Calculated properties

| Formula | Case | Theory | Result |
|---|---|---|---|
| gaseous Pd(acac)2⁻ | doublet, anion of: bis(acetylacetonato)palladium | ωB97X-D3(BJ) | distance from the palladium centre to a ligand oxygen atom 2.216 Å; smallest ∠(O–Pd–O) 86 degrees; ∠(O–Pd–O)_max 180 degrees |
| gaseous PdOCl | name: chlorooxopalladium | ωB97X-D3(BJ) | interatomic distance d(Pd-O) 1.755 Å; interatomic distance d(Pd-Cl) 2.237 Å; bond angle ∠(Cl–Pd–O) 180 degrees |